DFT results

formula & case & theory & remark & log10 of the W(110)/Si3N4 uptake rate ratio at 150 °C & log10 of the W(110)/Si3N4 uptake rate ratio at 250 °C & log10 of the W(110)/Si3N4 uptake rate ratio at 350 °C \\
\hline
clean W(110) vs. a-Si3N4 bearing 4.3 NH2/nm² and 4.3 NH/nm² & initial uptake of AlCl3 after the inhibitor (dimethylamino)trimethylsilane (100 Pa; a full layer wherever it stays), precursor partial pressure 10 Pa & transition-state theory on optB88-vdW//r2SCAN+rVV10 (no better than guessing on published processes) & r2SCAN+rVV10 missed its lab check on sticking probabilities; first steps on ideal surfaces, not a film's selectivity; one patch of a glass that a learned potential made; the slab has a lower form; this approach missed its lab check on selectivity; uptake on Si3N4 may be too high; uptake on W(110) is rough & 0.0 & 0.0 & -0.7 \\